VTiSc2O6 (R3, #146), Hf substitutional on Sc (site 2 of 2), dopant: Hf, 25%
functional: LDA+U
remark: not the ground state; doubtful
total spin magnetic moment of the cell: 5 μB
max. atomic spin moment m_s: 2.052 μB